Simulation summary

| compound | case | functional | result |
|---|---|---|---|
| gaseous InCl2(OEt)⁻ | doublet, anion of: dichloro(ethoxo)indium | ωB97X-D3(BJ) | ZPE correction 1.943 eV |
| gaseous SiH2Ph⁻ | singlet, anion of: dihydrido(phenyl)silicon | ωB97X-D3(BJ) | ZPE correction 2.855 eV |
| gaseous B(NH3)⁺ | singlet, cation of: ammineboron | ωB97X-D3(BJ) | ZPE correction 1.052 eV; lowest harmonic vibrational frequency 692 cm-1; max. harmonic vib. freq. 3426 cm-1 |
| gaseous GeH3(OMe)⁺ | doublet, cation of: methoxygermane | ωB97X-D3(BJ) | ZPE correction 1.707 eV |
| gaseous MoClBr2 | name: dibromochloromolybdenum | ωB97X-D3(BJ) | ZPE correction 0.079 eV |
| gaseous HOBr⁻ | doublet, in loosely held pieces, anion of: hypobromous acid | ωB97X-D3(BJ) | ZPE correction 0.276 eV |
| gaseous AlH2(NEtMe)⁺ | doublet, cation of: (ethylmethylamido)dihydridoaluminium | ωB97X-D3(BJ) | ZPE correction 3.344 eV |
| gaseous HtBu-amd | name: N,N'-di-tert-butylacetamidine | ωB97X-D3(BJ) | ZPE correction 8.491 eV |
| gaseous RhCp(NCMe) | name: (acetonitrile)(cyclopentadienyl)rhodium | ωB97X-D3(BJ) | ZPE correction 3.560 eV |
| gaseous Mn(MeCp)⁻ | sextet, anion of: (methylcyclopentadienyl)manganese | ωB97X-D3(BJ) | ZPE correction 3.007 eV |
| gaseous In(allyl)Me2 | name: (allyl)dimethylindium | ωB97X-D3(BJ) | ZPE correction 3.831 eV |
| gaseous hmds⁺ | singlet, rearranged, cation of: bis(trimethylsilyl)aminyl radical | ωB97X-D3(BJ) | ZPE correction 6.338 eV |
| gaseous RuF2(CO) | name: carbonyldifluororuthenium | ωB97X-D3(BJ) | ZPE correction 0.318 eV; lowest harmonic vibrational frequency 105 cm-1; max. harmonic vib. freq. 2163 cm-1 |
| gaseous PbI2⁺ | doublet, rearranged, cation of: lead diiodide | ωB97X-D3(BJ) | ZPE correction 0.028 eV |
| gaseous Rh(EtCp)(CO)⁻ | doublet, anion of: carbonyl(ethylcyclopentadienyl)rhodium | ωB97X-D3(BJ) | ZPE correction 3.994 eV |
| gaseous NbO⁻ | triplet, anion of: niobium monoxide | ωB97X-D3(BJ) | ZPE correction 0.062 eV; harm. freq. 996 cm-1 |